crystal & system & theory & remark & result \\
\hline
an isolated pair of neutral Zr and In atoms & lowest electronic state found, relative to the separate atoms & scalar-relativistic PBE0 & not checked against measurements & interatomic potential at 2.2 Å 0.648 eV; interatomic potential at 2.4 Å -0.886 eV; interatomic potential at 2.6 Å -1.507 eV \\
Se–Ba pair (neutral atoms, isolated) & lowest electronic state found, relative to the separated-atom limit & scalar-relativistic r2SCAN & not checked against measurements & interatomic potential at 2.2 Å -2.469 eV; interatomic potential at 2.4 Å -4.051 eV \\